Calculated properties

## wurtzite ZnO in P63mc, In on Zn's site next to a vacancy of Zn, charge 0, spin 1/2, about C1 symmetry, nucleus: Zn with 4 O at 1.92 to 2.01 Å, 2.01 Å from the atom with the most spin
DD-PBE0 on HSE06 geometries results
quadrupole coupling eQVzz/h of ⁶⁷Zn: 17.0 MHz
net spin on the atom (in its Voronoi cell): 0.008 electrons

## InGaZnO4 in P2/m, N on O's site next to N on O's site, Ga and Zn ordered in rows, charge +3, spin 1/2, on the O site with 2 Ga and 2 Zn at a mean 1.99 Å and the O site with 1 Ga and 3 In at a mean 2.15 Å, about Cs symmetry, nucleus: Zn with 3 O at 1.92 to 1.94 Å, 3.22 Å from the atom with the most spin, mean of 2 alike
PBEsol on HSE06 geometries results
quadrupole coupling eQVzz/h of ⁶⁷Zn: 46.6 MHz
net spin on the atom (in its Voronoi cell): 0.023 electrons